Relaxed structures from a DFT study of the etch step (*N)3Si(OH) + H2O(g) → (*N)2Si(OH)2 + *NH (H2O breaking the Si-N back bond) on amorphous Si3N4 with 4.3 NH2 and 4.3 NH per nm²

They can include metastable forms, forms that only their symmetry keeps from distorting, and reference structures, such as a clean host or a free molecule. Many lattices were held, and may come from another functional. Learned potentials proposed many of the starting structures, and made any amorphous part.

A slab (29 H, 45 N, 2 O and 31 Si atoms), relaxed in r2SCAN+rVV10 with the first 39 atoms held:
107
Lattice="10.7284 0 0 0.5929 10.8538 0 0 0 22.5" pbc="T T F"
H 2.188 4.547 6
H 5.754 2.33 6.18
H 10.494 4.261 6.169
H 3.997 7.335 6.398
H 6.981 8.052 6.418
H 3.483 2.948 6.589
H 6.258 10.457 6.727
H 5.228 4.859 6.786
Si 1.007 4.577 6.898
H 1.956 8.568 7.009
H 10.335 1.802 7.179
N 3.734 6.919 7.282
Si 5.192 1.868 7.478
N 3.711 2.662 7.536
N 8.811 6.255 7.483
H 2.967 10.382 7.474
N 5.474 0.144 7.553
H 8.732 0.884 7.606
H 11.187 8.916 7.608
N 0.959 6.191 7.706
Si 7.428 7.49 7.714
N 8.138 0.096 7.828
Si 4.791 5.75 7.882
Si 2.231 7.385 7.867
N 10.335 8.554 8.019
N 1.193 3.546 8.275
Si 10.277 6.88 8.401
N 3.258 10.443 8.433
Si 10.619 2.415 8.501
N 6.178 6.616 8.522
Si 6.697 0.455 8.707
N 6.376 2.136 8.839
Si 2.889 3.427 8.774
Si 9.291 9.658 8.783
Si 8.696 4.95 8.914
N 7.897 8.588 8.904
N 9.094 3.269 8.985
N 3.942 4.813 9.137
N 2.371 7.853 9.543
Si 2.26 0.793 9.619
N 0.54 1.137 9.558
Si 3.485 9.261 9.623
Si 7.498 3.027 9.837
N 9.796 5.961 9.785
N 7.273 4.74 9.894
N 3.07 2.262 10.001
N 4.982 8.626 9.979
Si 6.639 8.926 10.034
Si 6.426 6.199 10.216
N 7.102 10.535 10.343
N 9.646 10.526 10.313
Si 3.921 5.091 10.821
N 3.431 10.553 10.805
Si 10.527 0.272 10.896
Si 1.964 7.065 11.101
N 7.006 7.605 11.115
N 5.011 6.279 11.247
N 2.306 5.342 11.299
N 7.786 2.452 11.455
Si 10.031 5.753 11.451
Si 8.428 10.342 11.51
Si 3.646 2.45 11.627
N 4.632 3.788 11.59
Si 4.733 7.953 11.595
N 0.972 9.686 11.602
N 11.104 7.066 11.72
N 10.513 4.118 11.826
N 4.737 1.271 12.244
N 3.05 7.978 12.155
N 10.485 1.357 12.267
Si 9.432 2.771 12.286
Si 4.373 10.708 12.265
H 5.188 3.956 12.427
Si 1.428 4.26 12.398
Si 10.643 8.574 12.407
N 8.965 8.865 12.358
Si 6.449 1.771 12.536
N 8.715 6.035 12.508
N 2.225 2.714 12.596
Si 7.914 7.522 12.552
N 5.257 9.282 12.587
Si 2.14 9.371 12.838
N 7.378 0.386 12.903
Si 1.269 1.409 13.243
H 8.597 5.35 13.248
N 2.939 10.834 13.308
H 5.82 9.142 13.422
H 3.565 6.752 13.647
H 4.384 5.464 13.745
H 7.84 10.657 13.719
N 6.195 2.925 13.785
N 9.012 3.201 13.917
O 1.309 4.961 13.878
N 0.867 8.781 13.864
N 7.039 7.685 14.038
H 6.995 3.428 14.152
H 2.159 5.268 14.243
H 6.276 7.047 14.249
O 3.904 6.095 14.297
H 8.657 2.407 14.443
H 9.864 3.483 14.4
H 5.479 2.736 14.472
H 0.984 8.036 14.539
N 0.761 1.822 14.83
H 7.63 7.764 14.857
H 0.155 1.134 15.263
H 1.514 2.039 15.472

A slab (29 H, 45 N, 2 O and 31 Si atoms), relaxed in r2SCAN+rVV10 with the first 39 atoms held:
107
Lattice="10.7284 0 0 0.5929 10.8538 0 0 0 22.5" pbc="T T F"
H 2.188 4.547 6
H 5.754 2.33 6.18
H 10.494 4.261 6.169
H 3.997 7.335 6.398
H 6.981 8.052 6.418
H 3.483 2.948 6.589
H 6.258 10.457 6.727
H 5.228 4.859 6.786
Si 1.007 4.577 6.898
H 1.956 8.568 7.009
H 10.335 1.802 7.179
N 3.734 6.919 7.282
Si 5.192 1.868 7.478
N 3.711 2.662 7.536
N 8.811 6.255 7.483
H 2.967 10.382 7.474
N 5.474 0.144 7.553
H 8.732 0.884 7.606
H 11.187 8.916 7.608
N 0.959 6.191 7.706
Si 7.428 7.49 7.714
N 8.138 0.096 7.828
Si 4.791 5.75 7.882
Si 2.231 7.385 7.867
N 10.335 8.554 8.019
N 1.193 3.546 8.275
Si 10.277 6.88 8.401
N 3.258 10.443 8.433
Si 10.619 2.415 8.501
N 6.178 6.616 8.522
Si 6.697 0.455 8.707
N 6.376 2.136 8.839
Si 2.889 3.427 8.774
Si 9.291 9.658 8.783
Si 8.696 4.95 8.914
N 7.897 8.588 8.904
N 9.094 3.269 8.985
N 3.942 4.813 9.137
N 2.371 7.853 9.543
Si 2.251 0.798 9.622
N 0.529 1.12 9.551
Si 3.501 9.271 9.63
Si 7.506 3.021 9.835
N 9.819 5.94 9.783
N 7.27 4.733 9.881
N 3.032 2.283 10.027
N 4.989 8.619 9.993
Si 6.649 8.921 10.043
Si 6.455 6.202 10.212
N 7.107 10.534 10.344
N 9.651 10.492 10.319
Si 3.976 5.086 10.815
N 3.435 10.563 10.805
Si 10.53 0.247 10.899
Si 1.944 7.179 11.091
N 7.058 7.59 11.091
N 5.049 6.275 11.249
N 7.799 2.437 11.439
Si 10.092 5.686 11.45
N 2.408 5.475 11.49
Si 8.429 10.334 11.519
N 4.601 3.768 11.61
Si 4.731 7.943 11.61
N 0.982 9.659 11.618
Si 3.599 2.437 11.669
N 11.104 7.062 11.719
N 10.622 4.078 11.823
N 3.061 8.015 12.137
N 4.731 1.263 12.241
N 10.479 1.311 12.272
Si 9.484 2.772 12.271
Si 4.385 10.69 12.268
H 5.17 3.952 12.437
H 2.841 5.761 12.416
Si 10.636 8.562 12.426
N 8.961 8.861 12.393
Si 6.451 1.771 12.519
N 8.74 5.986 12.469
Si 7.947 7.479 12.531
N 5.299 9.272 12.574
N 2.204 2.63 12.699
Si 1.473 4.236 12.839
N 7.375 0.385 12.905
Si 2.149 9.343 12.867
Si 1.245 1.316 13.275
H 8.689 5.365 13.27
N 2.965 10.782 13.334
H 5.784 9.099 13.45
H 7.819 10.656 13.717
N 6.194 2.928 13.771
H 3.624 4.296 13.812
O 2.852 4.868 13.846
N 9.003 3.139 13.897
N 0.867 8.754 13.88
N 7.05 7.58 14.017
H 7.03 3.393 14.118
O 0.53 4.828 14.104
H 6.448 6.793 14.238
H 8.703 2.316 14.408
H 9.79 3.556 14.393
H 5.546 2.671 14.503
H 0.982 8.013 14.559
H 1.13 5.041 14.829
H 7.621 7.782 14.829
N 0.704 1.615 14.878
H 10.611 1.088 15.145
H 1.417 1.475 15.583

A slab (29 H, 45 N, 2 O and 31 Si atoms), relaxed in r2SCAN+rVV10 with the first 39 atoms held:
107
Lattice="10.7284 0 0 0.5929 10.8538 0 0 0 22.5" pbc="T T F"
H 2.188 4.547 6
H 5.754 2.33 6.18
H 10.494 4.261 6.169
H 3.997 7.335 6.398
H 6.981 8.052 6.418
H 3.483 2.948 6.589
H 6.258 10.457 6.727
H 5.228 4.859 6.786
Si 1.007 4.577 6.898
H 1.956 8.568 7.009
H 10.335 1.802 7.179
N 3.734 6.919 7.282
Si 5.192 1.868 7.478
N 3.711 2.662 7.536
N 8.811 6.255 7.483
H 2.967 10.382 7.474
N 5.474 0.144 7.553
H 8.732 0.884 7.606
H 11.187 8.916 7.608
N 0.959 6.191 7.706
Si 7.428 7.49 7.714
N 8.138 0.096 7.828
Si 4.791 5.75 7.882
Si 2.231 7.385 7.867
N 10.335 8.554 8.019
N 1.193 3.546 8.275
Si 10.277 6.88 8.401
N 3.258 10.443 8.433
Si 10.619 2.415 8.501
N 6.178 6.616 8.522
Si 6.697 0.455 8.707
N 6.376 2.136 8.839
Si 2.889 3.427 8.774
Si 9.291 9.658 8.783
Si 8.696 4.95 8.914
N 7.897 8.588 8.904
N 9.094 3.269 8.985
N 3.942 4.813 9.137
N 2.371 7.853 9.543
Si 2.226 0.8 9.625
N 0.496 1.105 9.56
Si 3.468 9.263 9.624
Si 7.502 3.02 9.824
N 9.827 5.897 9.809
N 7.265 4.727 9.885
N 4.962 8.624 9.983
Si 6.624 8.916 10.027
N 2.945 2.313 10.088
Si 6.424 6.188 10.208
N 7.071 10.536 10.335
N 9.612 10.472 10.33
Si 3.818 5.16 10.791
N 3.374 10.553 10.806
Si 10.488 0.222 10.897
N 2.164 5.493 10.85
Si 1.88 7.155 11.034
N 7.023 7.59 11.086
N 5.016 6.253 11.222
N 7.716 2.421 11.441
Si 10.053 5.693 11.512
Si 8.375 10.346 11.528
Si 4.696 7.92 11.587
H 1.8 5.124 11.712
N 11.05 7.074 11.742
N 0.946 9.652 11.658
Si 3.365 2.489 11.791
N 4.099 3.978 11.944
N 3.027 7.934 12.123
N 4.595 1.325 12.229
N 10.445 4.087 12.184
Si 4.329 10.687 12.243
N 10.359 1.259 12.283
Si 9.302 2.678 12.367
N 8.909 8.89 12.431
Si 6.315 1.776 12.508
H 4.95 4.015 12.508
N 8.686 6.03 12.506
Si 7.881 7.516 12.545
Si 10.586 8.557 12.46
N 5.265 9.278 12.539
N 7.244 0.393 12.903
N 2.013 2.493 12.921
Si 2.132 9.23 12.87
Si 1.111 1.073 13.321
H 2.885 5.061 13.323
H 8.546 5.374 13.263
Si 1.04 3.877 13.366
N 2.942 10.669 13.354
H 5.662 9.097 13.456
O 1.956 5.215 13.56
N 6.041 2.972 13.706
H 7.629 10.639 13.685
N 0.843 8.689 13.908
N 8.753 2.902 13.988
N 6.972 7.6 14.026
H 6.855 3.409 14.123
H 6.379 6.803 14.235
H 5.263 2.839 14.336
H 8.353 2.08 14.423
H 0.963 7.879 14.506
H 9.449 3.322 14.597
H 7.543 7.792 14.841
N 0.474 1.023 14.943
O 0.48 3.661 14.885
H 10.245 0.694 14.973
H 0.494 2.708 15.18
H 1.031 0.42 15.538

A slab (29 H, 45 N, 2 O and 31 Si atoms), relaxed in r2SCAN+rVV10 with the first 39 atoms held:
107
Lattice="10.7284 0 0 0.5929 10.8538 0 0 0 22.5" pbc="T T F"
H 2.188 4.547 6
H 5.754 2.33 6.18
H 10.494 4.261 6.169
H 3.997 7.335 6.398
H 6.981 8.052 6.418
H 3.483 2.948 6.589
H 6.258 10.457 6.727
H 5.228 4.859 6.786
Si 1.007 4.577 6.898
H 1.956 8.568 7.009
H 10.335 1.802 7.179
N 3.734 6.919 7.282
Si 5.192 1.868 7.478
N 3.711 2.662 7.536
N 8.811 6.255 7.483
H 2.967 10.382 7.474
N 5.474 0.144 7.553
H 8.732 0.884 7.606
H 11.187 8.916 7.608
N 0.959 6.191 7.706
Si 7.428 7.49 7.714
N 8.138 0.096 7.828
Si 4.791 5.75 7.882
Si 2.231 7.385 7.867
N 10.335 8.554 8.019
N 1.193 3.546 8.275
Si 10.277 6.88 8.401
N 3.258 10.443 8.433
Si 10.619 2.415 8.501
N 6.178 6.616 8.522
Si 6.697 0.455 8.707
N 6.376 2.136 8.839
Si 2.889 3.427 8.774
Si 9.291 9.658 8.783
Si 8.696 4.95 8.914
N 7.897 8.588 8.904
N 9.094 3.269 8.985
N 3.942 4.813 9.137
N 2.371 7.853 9.543
Si 2.261 0.793 9.618
N 0.54 1.143 9.568
Si 3.483 9.263 9.628
Si 7.494 3.031 9.84
N 9.802 5.96 9.785
N 7.274 4.743 9.891
N 3.089 2.255 9.986
N 4.981 8.636 9.982
Si 6.638 8.926 10.033
Si 6.423 6.202 10.214
N 7.105 10.535 10.342
N 9.646 10.518 10.315
Si 3.924 5.092 10.823
N 3.42 10.557 10.812
Si 10.521 0.27 10.902
Si 1.966 7.073 11.106
N 7.004 7.606 11.114
N 5.006 6.286 11.226
N 2.308 5.348 11.306
N 7.784 2.461 11.46
Si 10.035 5.753 11.45
Si 8.426 10.328 11.512
Si 3.669 2.442 11.605
N 4.649 3.789 11.594
Si 4.733 7.95 11.596
N 0.962 9.689 11.621
N 11.11 7.059 11.739
N 10.522 4.115 11.823
N 3.048 7.996 12.142
N 4.74 1.261 12.236
N 10.474 1.362 12.276
Si 9.421 2.777 12.278
Si 4.37 10.704 12.27
Si 1.452 4.238 12.361
Si 10.639 8.567 12.426
N 8.96 8.852 12.368
Si 6.447 1.767 12.55
N 2.229 2.687 12.542
H 5.059 4.051 12.485
N 8.722 6.03 12.506
Si 7.903 7.509 12.557
N 5.25 9.279 12.595
Si 2.137 9.368 12.848
N 7.385 0.382 12.893
Si 1.271 1.406 13.215
H 8.562 5.319 13.213
N 2.932 10.838 13.323
H 5.812 9.132 13.43
H 7.884 10.681 13.734
H 3.632 6.902 13.753
N 6.198 2.808 13.881
N 8.983 3.236 13.894
O 1.479 4.878 13.901
N 0.872 8.77 13.877
N 6.997 7.631 14.023
H 6.823 3.555 14.137
H 6.219 6.995 14.192
H 5.301 2.841 14.338
H 8.484 2.537 14.435
H 9.797 3.523 14.427
O 3.994 6.277 14.409
H 1.29 4.166 14.536
H 3.273 5.628 14.452
H 1.008 8.021 14.545
N 0.829 1.922 14.816
H 7.554 7.698 14.866
H 10.711 1.487 15.168
H 1.567 1.725 15.485

A slab (29 H, 45 N, 2 O and 31 Si atoms), relaxed in r2SCAN+rVV10 with the first 39 atoms held:
107
Lattice="10.7284 0 0 0.5929 10.8538 0 0 0 22.5" pbc="T T F"
H 2.188 4.547 6
H 5.754 2.33 6.18
H 10.494 4.261 6.169
H 3.997 7.335 6.398
H 6.981 8.052 6.418
H 3.483 2.948 6.589
H 6.258 10.457 6.727
H 5.228 4.859 6.786
Si 1.007 4.577 6.898
H 1.956 8.568 7.009
H 10.335 1.802 7.179
N 3.734 6.919 7.282
Si 5.192 1.868 7.478
N 3.711 2.662 7.536
N 8.811 6.255 7.483
H 2.967 10.382 7.474
N 5.474 0.144 7.553
H 8.732 0.884 7.606
H 11.187 8.916 7.608
N 0.959 6.191 7.706
Si 7.428 7.49 7.714
N 8.138 0.096 7.828
Si 4.791 5.75 7.882
Si 2.231 7.385 7.867
N 10.335 8.554 8.019
N 1.193 3.546 8.275
Si 10.277 6.88 8.401
N 3.258 10.443 8.433
Si 10.619 2.415 8.501
N 6.178 6.616 8.522
Si 6.697 0.455 8.707
N 6.376 2.136 8.839
Si 2.889 3.427 8.774
Si 9.291 9.658 8.783
Si 8.696 4.95 8.914
N 7.897 8.588 8.904
N 9.094 3.269 8.985
N 3.942 4.813 9.137
N 2.371 7.853 9.543
Si 2.259 0.794 9.62
N 0.537 1.136 9.56
Si 3.485 9.262 9.625
Si 7.495 3.029 9.842
N 9.8 5.968 9.789
N 7.276 4.743 9.894
N 3.069 2.265 10.006
N 4.981 8.632 9.983
Si 6.638 8.923 10.034
Si 6.421 6.2 10.214
N 7.101 10.533 10.342
N 9.643 10.518 10.316
Si 3.92 5.095 10.819
N 3.422 10.553 10.808
Si 10.523 0.266 10.898
Si 1.965 7.068 11.1
N 7.01 7.6 11.111
N 5.004 6.287 11.226
N 2.296 5.344 11.269
N 7.784 2.458 11.46
Si 10.026 5.747 11.451
Si 8.422 10.331 11.511
Si 3.655 2.455 11.629
N 4.637 3.798 11.603
Si 4.727 7.95 11.597
N 0.962 9.671 11.6
N 10.519 4.113 11.821
N 0.387 7.042 11.779
N 3.043 7.987 12.149
N 4.736 1.27 12.24
N 10.486 1.355 12.267
Si 9.424 2.767 12.286
Si 4.374 10.708 12.264
Si 1.444 4.252 12.365
Si 10.634 8.573 12.427
N 8.956 8.85 12.368
H 5.071 4.052 12.486
N 8.723 6.028 12.519
Si 6.447 1.772 12.551
N 2.229 2.72 12.602
Si 7.898 7.506 12.56
N 5.253 9.281 12.588
Si 2.142 9.379 12.833
N 7.378 0.38 12.894
Si 1.266 1.413 13.242
H 8.553 5.304 13.213
N 2.936 10.842 13.307
H 5.798 9.132 13.434
H 7.872 10.676 13.732
H 3.633 6.888 13.775
N 6.194 2.83 13.864
N 8.997 3.223 13.903
O 1.471 4.949 13.877
H 1.097 5.84 13.855
N 0.864 8.818 13.872
N 6.988 7.63 14.023
H 6.86 3.52 14.175
H 6.204 6.999 14.184
H 8.508 2.495 14.417
H 5.331 2.808 14.383
H 9.856 3.4 14.422
H 3.392 5.597 14.514
O 4.036 6.318 14.456
H 0.966 8.191 14.658
N 0.758 1.854 14.822
H 7.542 7.678 14.869
H 0.126 1.195 15.262
H 1.51 2.067 15.466

A slab (29 H, 45 N, 2 O and 31 Si atoms), relaxed in r2SCAN+rVV10 with the first 39 atoms held:
107
Lattice="10.7284 0 0 0.5929 10.8538 0 0 0 22.5" pbc="T T F"
H 2.188 4.547 6
H 5.754 2.33 6.18
H 10.494 4.261 6.169
H 3.997 7.335 6.398
H 6.981 8.052 6.418
H 3.483 2.948 6.589
H 6.258 10.457 6.727
H 5.228 4.859 6.786
Si 1.007 4.577 6.898
H 1.956 8.568 7.009
H 10.335 1.802 7.179
N 3.734 6.919 7.282
Si 5.192 1.868 7.478
N 3.711 2.662 7.536
N 8.811 6.255 7.483
H 2.967 10.382 7.474
N 5.474 0.144 7.553
H 8.732 0.884 7.606
H 11.187 8.916 7.608
N 0.959 6.191 7.706
Si 7.428 7.49 7.714
N 8.138 0.096 7.828
Si 4.791 5.75 7.882
Si 2.231 7.385 7.867
N 10.335 8.554 8.019
N 1.193 3.546 8.275
Si 10.277 6.88 8.401
N 3.258 10.443 8.433
Si 10.619 2.415 8.501
N 6.178 6.616 8.522
Si 6.697 0.455 8.707
N 6.376 2.136 8.839
Si 2.889 3.427 8.774
Si 9.291 9.658 8.783
Si 8.696 4.95 8.914
N 7.897 8.588 8.904
N 9.094 3.269 8.985
N 3.942 4.813 9.137
N 2.371 7.853 9.543
Si 2.253 0.797 9.614
N 0.534 1.137 9.559
Si 3.476 9.264 9.632
Si 7.497 3.029 9.84
N 9.799 5.957 9.785
N 7.272 4.741 9.889
N 3.07 2.261 9.998
N 4.982 8.659 10.024
Si 6.645 8.919 10.031
Si 6.42 6.196 10.215
N 7.099 10.531 10.346
N 9.641 10.522 10.314
Si 3.917 5.087 10.823
N 3.406 10.559 10.808
Si 10.521 0.271 10.9
Si 1.958 7.062 11.103
N 7.005 7.6 11.102
N 5.002 6.282 11.231
N 2.301 5.341 11.293
N 7.787 2.459 11.458
Si 10.03 5.749 11.453
Si 8.423 10.335 11.511
Si 3.652 2.448 11.621
N 4.642 3.784 11.588
Si 4.732 7.941 11.611
N 0.955 9.681 11.609
N 11.097 7.067 11.723
N 10.518 4.117 11.836
N 4.737 1.257 12.225
N 3.041 7.98 12.158
N 10.488 1.355 12.272
Si 9.432 2.77 12.291
Si 4.364 10.703 12.253
Si 1.436 4.258 12.401
Si 10.623 8.568 12.417
N 8.937 8.852 12.361
Si 6.448 1.772 12.54
H 5.095 4.012 12.471
N 8.712 6.022 12.509
N 2.231 2.707 12.591
Si 7.889 7.497 12.552
N 5.259 9.262 12.658
Si 2.123 9.367 12.84
N 7.394 0.394 12.896
Si 1.275 1.408 13.244
H 8.563 5.292 13.201
N 2.942 10.819 13.317
H 5.13 9.058 13.647
H 3.45 6.873 13.691
H 7.857 10.677 13.719
N 6.182 2.868 13.824
N 9.002 3.214 13.916
O 1.345 4.957 13.883
N 0.853 8.78 13.869
N 6.97 7.399 14.028
H 6.929 3.438 14.194
H 2.201 5.248 14.246
H 4.706 6.279 14.343
H 8.611 2.436 14.442
H 5.384 2.76 14.43
H 9.857 3.471 14.408
O 3.746 6.33 14.454
H 6.769 8.266 14.506
H 0.972 8.043 14.554
H 7.407 6.775 14.698
N 0.777 1.837 14.829
H 0.209 1.145 15.303
H 1.523 2.134 15.446

A slab (29 H, 45 N, 2 O and 31 Si atoms), relaxed in r2SCAN+rVV10 with the first 39 atoms held:
107
Lattice="10.7284 0 0 0.5929 10.8538 0 0 0 22.5" pbc="T T F"
H 2.188 4.547 6
H 5.754 2.33 6.18
H 10.494 4.261 6.169
H 3.997 7.335 6.398
H 6.981 8.052 6.418
H 3.483 2.948 6.589
H 6.258 10.457 6.727
H 5.228 4.859 6.786
Si 1.007 4.577 6.898
H 1.956 8.568 7.009
H 10.335 1.802 7.179
N 3.734 6.919 7.282
Si 5.192 1.868 7.478
N 3.711 2.662 7.536
N 8.811 6.255 7.483
H 2.967 10.382 7.474
N 5.474 0.144 7.553
H 8.732 0.884 7.606
H 11.187 8.916 7.608
N 0.959 6.191 7.706
Si 7.428 7.49 7.714
N 8.138 0.096 7.828
Si 4.791 5.75 7.882
Si 2.231 7.385 7.867
N 10.335 8.554 8.019
N 1.193 3.546 8.275
Si 10.277 6.88 8.401
N 3.258 10.443 8.433
Si 10.619 2.415 8.501
N 6.178 6.616 8.522
Si 6.697 0.455 8.707
N 6.376 2.136 8.839
Si 2.889 3.427 8.774
Si 9.291 9.658 8.783
Si 8.696 4.95 8.914
N 7.897 8.588 8.904
N 9.094 3.269 8.985
N 3.942 4.813 9.137
N 2.371 7.853 9.543
Si 2.262 0.794 9.616
N 0.54 1.137 9.558
Si 3.485 9.262 9.628
Si 7.496 3.028 9.84
N 9.805 5.961 9.788
N 7.279 4.744 9.905
N 3.073 2.262 9.999
N 4.979 8.623 9.996
Si 6.637 8.917 10.039
Si 6.418 6.201 10.214
N 7.1 10.531 10.342
N 9.644 10.524 10.312
Si 3.918 5.097 10.822
N 3.43 10.559 10.805
Si 10.53 0.262 10.893
Si 1.961 7.074 11.102
N 7.032 7.586 11.099
N 5.009 6.285 11.249
N 2.292 5.346 11.266
N 7.786 2.455 11.457
Si 10.043 5.745 11.451
Si 8.424 10.34 11.507
Si 3.653 2.451 11.622
N 4.635 3.793 11.592
Si 4.695 7.947 11.614
N 0.972 9.672 11.591
N 10.522 4.111 11.832
N 11.111 7.051 11.774
N 3.031 7.993 12.147
N 4.737 1.269 12.239
N 10.49 1.347 12.265
Si 9.434 2.756 12.28
Si 4.374 10.706 12.263
Si 1.456 4.255 12.377
Si 10.638 8.587 12.423
N 8.959 8.859 12.359
Si 6.445 1.771 12.546
H 5.093 4.017 12.471
Si 7.909 7.521 12.544
N 2.227 2.711 12.588
N 8.765 6.048 12.56
N 5.261 9.277 12.587
Si 2.137 9.371 12.844
N 7.381 0.385 12.898
H 8.383 5.243 13.052
Si 1.273 1.408 13.236
N 2.94 10.836 13.308
H 5.777 9.132 13.45
H 7.861 10.666 13.724
N 6.179 2.87 13.83
N 8.993 3.181 13.906
O 1.509 4.936 13.884
H 1.327 5.885 13.879
N 0.849 8.837 13.87
N 7.021 7.638 14.031
H 6.917 3.432 14.227
H 6.279 6.959 14.17
H 8.561 2.401 14.395
H 5.359 2.775 14.408
H 9.857 3.363 14.417
H 9.706 6.203 14.368
H 0.859 8.194 14.65
N 0.778 1.869 14.819
H 7.627 7.602 14.846
O 10.079 6.437 15.238
H 0.198 1.187 15.295
H 1.541 2.132 15.43
H 10.563 5.641 15.491
